Simulation summary

- one Cs atom on free-standing monolayer 1T-TiS2 with two S vacancies, one in each face and as close as they can be, where it lands: r²SCAN+rVV10 (remark: the spin state depends on the k-mesh) Hirshfeld magnetic moment of Cs 0.01 Bohr magnetons, N↑ − N↓ 4.99 Bohr magnetons